Simulation summary

At the r2SCAN meta-GGA level, InAu2Ca2 in P4/mbm shows a ρ of 8.05 g cm⁻³, an energy relative to the most stable decomposition products of 32 meV/atom, an E_coh per atom of 3.46 eV per atom and a density of states at the Fermi energy of 0.55 per eV per atom. According to r²SCAN+rVV10, NiCuNa2Cl6 in P21/c has a formation energy from the elements of -1.4 eV per atom. According to r²SCAN+D4, GeHCl3 in P21/c has a ρ of 2.33 g cm⁻³ and an energy relative to the most stable decomposition products of 5 meV/atom. At the PBEsol+U+V (U and V by linear response) level, IrBrF5 in P-1 (element: Ir) shows a maximum atomic moment m_max within PBEsol+U+V of 1.01 μB. According to r²SCAN+U, γ-MnO2 in C2/m (element: Li) has an avg. E_bind of interstitial Li of 3.39 eV per atom, a V_avg for Li intercalation of 3.39 V, a relative volume change on filling with lithium of 10.6 %, a lithium uptake in atoms per formula unit of 0.33 and an E_hull of the Li-filled phase (that phase excluded from the hull) of 12 meV/atom. According to HSE06 hybrid DFT, BiLi2K in Pmmn has a formation energy from the elements of -0.6 eV per atom. At the r²SCAN+U level, Sr4V3TcO12 in Im-3m shows a formation energy from the elements of -2.8 eV per atom. At the r2SCAN meta-GGA level, Na11Mn8P9O4 in P2 shows a net spin moment of 0.0 μB/atom. According to vdW-DF-cx, NbCuAg2Se4 in I222 has a computed monolayer Eg,dir − Eg of 0.41 eV, an IP of the freestanding monolayer of 5.17 eV, a vacuum potential step across an isolated monolayer of 0.00 eV, a computed Eg(monolayer) − Eg(bulk) of 0.06 eV and a total magnetic moment per area of an isolated single layer of 0 μB per nm². At the r²SCAN+rVV10 level, SrBaSF2 in P4/nmm shows a ρ of 4.69 g cm⁻³, an energy relative to the most stable decomposition products of 80 meV/atom and an E_coh per atom of 5.27 eV per atom. At the r2SCAN meta-GGA level, Cu2Li2TeO6 in C2/m shows a maximum magnetic moment on an individual atom of 0.65 μB, a saturation magnetization of 0.00 T and an E(lowest non-FM order) − E(FM) of -14 meV per magnetic atom. According to r²SCAN+rVV10, Bi2Cs3Br9 in Cm has a formation energy from the elements of -1.4 eV per atom. At the r2SCAN meta-GGA level, Nb3LaO6 in R32 shows a formation energy from the elements of -3.0 eV per atom. According to r2SCAN meta-GGA, MoCoOs2 in Cmcm has a formation energy from the elements of 0.0 eV per atom. According to DFT (PBE), Pt2Ce in Fd-3m has a G of 73.5 GPa and a Young modulus of 190 GPa. According to r2SCAN meta-GGA, CuTiSbTe2 in P-3m1 has a net spin moment of 0.0 μB/atom. At the r²SCAN+U level, LiNiScV2O8 in Cm shows a maximum magnetic moment on an individual atom of 1.69 μB, a saturation magnetization of 0.00 T and an E(lowest non-FM order) − E(FM) of -1 meV per magnetic atom. According to HSE06 hybrid DFT, ordered Na0.125Li0.875F in Fm-3m has a computed Eg of 10.8 eV. At the r²SCAN+rVV10 level, KAu3Te2 in P-3m1 shows a ρ of 7.86 g cm⁻³, an energy relative to the most stable decomposition products of 75 meV/atom and an E_coh per atom of 3.21 eV per atom. At the r²SCAN+rVV10 level, Ni4GdP2 in P42/mnm shows a maximum magnetic moment on an individual atom of 7.01 μB, a saturation magnetization of 0.00 T, a magnitude of the spin polarization at the Fermi level of 0.0 % and an E(lowest non-FM order) − E(FM) of -5 meV per magnetic atom. According to r²SCAN+U, MoF3 in R-3 has a maximum magnetic moment on an individual atom of 1.78 μB, a saturation magnetization of 0.00 T and an E(lowest non-FM order) − E(FM) of -1 meV per magnetic atom. In experiments on MoF3 (distorted ReO3 type, R-3c), the ordered moment is 3 μB (for Mo). At the r2SCAN meta-GGA level, AlCdLu in Imma shows a net spin moment of 0.0 μB/atom. According to DFT (PBE), Ca2YSbO6 in P21/c has a ρ of 4.78 g cm⁻³ and an E_coh per atom of 5.61 eV per atom. According to PBEsol, harmonic, Os2VAl in Fm-3m has a softest optical mode frequency at q = 0 in GGA-PBEsol (negative if unstable) of 195 cm⁻¹, a highest Γ-point phonon frequency without LO-TO splitting (PBEsol) of 355 cm⁻¹, a min ωph(q) over cell-doubling q (PBEsol, < 0 if imaginary) of 120 cm⁻¹, a GGA-PBEsol frequency of the leading phonon instability (negative, 0 if absent) of 0 cm⁻¹, a maximum phonon frequency (PBEsol) of 403 cm⁻¹ and an average phonon wavenumber in GGA-PBEsol of 220 cm⁻¹. According to r²SCAN+rVV10, SrAl2Se4 in Cccm has an atomic volume of 27 Å^3/atom. At the r²SCAN+U level, VCaSiO4 in Imma shows a net spin moment of 0.0 μB/atom. At the DFT (PBE) level, MnRbCl4 in Pm shows a formation energy from the elements of -1.4 eV per atom. At the r2SCAN meta-GGA level, the (11-20) surface of ScMgIn in P3m1 shows a specific surface energy of 1.0 J m⁻². According to r2SCAN meta-GGA, Gd4GeO4 in I4/m has an atomic volume of 18 Å^3/atom. At the r2SCAN meta-GGA level, Mn3Co2NiO8 in C2/m shows a formation energy from the elements of -1.7 eV per atom. At the r2SCAN meta-GGA level, MnNaS2 in I-42d shows a formation energy from the elements of -1.0 eV per atom. According to r²SCAN+U, NiNaIO6 in P312 has a ρ of 4.62 g cm⁻³.